DFT results

We ran HSEsol on a (11$\bar{2}$0)-oriented rhombohedral CsClF$_{6}$ surface (R$\bar{3}$) (7.9 Å film) and found that its EA is 4.28 eV.

When a sheet of PbSnTe2 (Amm2) (3 layers) is calculated with PBEsol (remark: doubtful), the EA is 3.40 eV.

When a sheet of HfZrPtSe6 (Cm) (2 layers) is calculated with HSE06, the EA is 4.54 eV.

When a (11$\bar{2}$0)-oriented rhombohedral In$_{3}$Ga$_{2}$As$_{4}$Sb surface (R3m) (8.5 Å film) is calculated with PBEsol, the EA is 3.96 eV.

When a (11$\bar{2}$0)-oriented rhombohedral NaHgF$_{3}$ surface (R3c) (8.8 Å film) is calculated with r²SCAN, the EA is 4.87 eV.

When a (1 0 1)-oriented tetragonal Rb$_{2}$ZrCl$_{4}$Br$_{2}$ surface (I4/m) (17.9 Å film) is calculated with LDA, the EA is 3.70 eV.

When the (0001) face of ThCs$_2$I$_6$ (No. 164) (6.8 Å film) is calculated with r²SCAN+D4, the EA is 2.60 eV.

When a (11$\bar{2}$0)-oriented trigonal YCuSe$_{2}$ surface (P3m1) (8.1 Å film) is calculated with HSE06, the EA is 2.85 eV.

When a (0 1 0)-oriented orthorhombic BaCa$_{3}$Ge$_{2}$ surface (Pmc2$_{1}$) (9.0 Å film) is calculated with r²SCAN, the EA is 2.35 eV.

We ran PBEsol on a (1 0 0)-oriented orthorhombic Al$_{2}$PAs surface (Pmn2$_{1}$) (3.9 Å film) and found that its EA is 3.82 eV.

We ran LDA on a (0 1 0)-oriented orthorhombic CdZn$_{4}$S$_{3}$Te$_{2}$ surface (Imm2) (8.1 Å film) and found that its EA is 4.02 eV.

When the (10-10) surface of KN3 (R-3m) (10.7 Å film) is calculated with PBEsol, the EA is 1.84 eV.

When the (010) surface of In2Ga3As3Sb2 (Cm) (4.2 Å film) is calculated with r²SCAN, the EA is 3.68 eV.

We ran PBEsol on a (1 0 0)-oriented tetragonal Ra$_{2}$MgF$_{6}$ surface (I4/mmm) (6.1 Å film) and found that its EA is 1.90 eV.

We ran HSE06@PBE on a 2D form of rhombohedral CdCl$_{2}$ (R$\bar{3}$m) (1 layer) and found that its EA is 3.61 eV.

We ran TASK on a (11$\bar{2}$0)-oriented rhombohedral RbSbTe$_{2}$ surface (R3m) (8.9 Å film) and found that its EA is 2.14 eV.

We ran rVV10 on a (112̄0) slab of FrICl₂ (R3̄m) (9.5 Å thick film) and found that its EA is 3.71 eV.

When a (001)-oriented potassium gold(III) chloride surface (P2$_1$/c, #14) (6.0 Å film) is calculated with HSE03, the EA is 4.86 eV.

We ran PBEsol on a (10$\bar{1}$0)-oriented hexagonal Cd$_{3}$S$_{2}$Se surface (P6$_{3}$mc) (3.6 Å film) and found that its EA is 3.80 eV.

When a (1 1 0)-oriented orthorhombic In$_{2}$AlAs$_{3}$ surface (C222$_{1}$) (5.6 Å film) is calculated with HSE06 (remark: doubtful: the cells may differ in a second way, such as a distortion that only some of them made, so their differences needn't come from the stated change), the EA is 3.79 eV.

When a (1 1 0)-oriented triclinic LiC$_{2}$HO$_{2}$ surface (P$\bar{1}$) (8.9 Å film) is calculated with vdW-DF-C09, the EA is 3.94 eV.

When a (1 0 0)-oriented tetragonal BaCdBiF surface (P4/nmm) (4.6 Å film) is calculated with PBEsol, the EA is 2.98 eV.

When a (11$\bar{2}$0)-oriented rhombohedral MgAgCl$_{3}$ surface (R$\bar{3}$) (13.0 Å film) is calculated with r²SCAN+D4, the EA is 3.81 eV.

We ran TASK on a (0 1 0)-oriented orthorhombic Hg$_{3}$STe$_{2}$ surface (Cmc2$_{1}$) (7.7 Å film) and found that its EA is 3.91 eV.